Formula	Space group	Case	Functional	Remark	Result
YSc2Ga2N5	R3m	-	LDA	-	hole mass (harmonic mean over directions) 0.659 m_e
Na3SbO4	P-43n	under biaxial strain of +1% in the (111) plane	PW91	-	hole mass (harmonic mean over directions) 3.299 m_e; energy relative to the unstrained cell 0.401 meV/atom; mean in-plane stress, positive in tension 0.403 GPa
InGaAlN3	P3m1	-	LDA	-	hole mass (harmonic mean over directions) 0.700 m_e
Cs2PbGeI6	Fm-3m	under biaxial strain of +3% in the (001) plane	GGA-PBEsol	-	hole mass (harmonic mean over directions) 0.094 m_e; energy relative to the unstrained cell 11.21 meV/atom; mean in-plane stress, positive in tension 1.252 GPa
pyrite-type SnO2	-	under biaxial strain of -2% in the (111) plane	GGA-PBE	doubtful	hole mass (harmonic mean over directions) 2.333 m_e
Pb2ZrSnO6	Pmm2	uniaxially strained by +1.5% along [100], zero transverse strain	mBJ	doubtful	hole mass (harmonic mean over directions) 1.201 m_e
Ge2S3Se	-	2D sheet	r²SCAN	-	hole mass (harmonic mean over directions) 0.355 m_e
ScGa2AlN4	Cm	-	GGA-PBE	-	hole mass (harmonic mean over directions) 1.721 m_e